{"compound": "diamond(100)-2×1 with two H per dimer (one per atom) and an adsorbed HF coverage of 3.0 nm⁻²", "system": "1.01 nm² cell", "method": "RPBE//r2SCAN+rVV10", "remark": "a rebuilt layer, which a real surface needn't reach; r2SCAN+rVV10 missed its lab check on level shifts", "shift of the vacuum level from the unmodified surface, relative to the potential deep in the slab [eV]": 0.75}
{"compound": "H-covered 4H-SiC(11-20) (bare starting surface, 7.5 H nm⁻²)", "system": "1.07 nm² cell", "method": "RPBE//r2SCAN+rVV10", "remark": "r2SCAN+rVV10 missed its lab check on level shifts", "shift of the vacuum level from the unmodified surface, relative to the potential deep in the slab [eV]": -0.52}
{"compound": "a rearranged form of fluorinated hexagonal La2O3(0001), with F, after replacing 0.8 O per nm² by 2 F each", "system": "1.20 nm² cell", "method": "rev-vdW-DF2//r2SCAN+rVV10", "shift of the vacuum level from the unmodified surface, relative to the potential deep in the slab [eV]": 0.02}
{"compound": "(10-10) surface of GaN, capped with one NH2 per top-layer Ga and one H per top-layer N, in which 2.0 NH2 per nm² have been replaced by Cl", "system": "0.99 nm² cell", "method": "r2SCAN+rVV10", "shift of the vacuum level from the unmodified surface, relative to the potential deep in the slab [eV]": 0.83}
{"compound": "H-terminated Ge(111) (one H per top Ge atom) with 2.4 H per nm² replaced by F", "system": "1.25 nm² cell", "method": "RPBE//r2SCAN+rVV10", "remark": "r2SCAN+rVV10 missed its lab check on level shifts", "shift of the vacuum level from the unmodified surface, relative to the potential deep in the slab [eV]": 0.86}
{"compound": "restructured a-SiO2 terminated by free OH after adsorption of 4.1 HF molecules per nm²", "system": "1.45 nm² cell", "method": "HSE06//r2SCAN+rVV10", "remark": "a rebuilt layer, which a real surface needn't reach; one patch of a glass that a learned potential made", "shift of the vacuum level from the unmodified surface, relative to the potential deep in the slab [eV]": -0.20}
{"compound": "clean (2×2) adatom-reconstructed Si(111) surface, with rest atoms, after uptake of 5.2 I atoms/nm²", "system": "1.53 nm² cell", "method": "HSE06//r2SCAN+rVV10", "remark": "a rebuilt layer, which a real surface needn't reach; r2SCAN+rVV10 missed its lab check on level shifts", "shift of the vacuum level from the unmodified surface, relative to the potential deep in the slab [eV]": 0.34}
{"compound": "initially bare rutile TiO2(110), after adsorbing 3.5 HBr per nm²", "system": "1.15 nm² cell", "method": "HSE06//r2SCAN+rVV10", "remark": "a rebuilt layer, which a real surface needn't reach; sensitive to the slab's thickness", "shift of the vacuum level from the unmodified surface, relative to the potential deep in the slab [eV]": 0.55}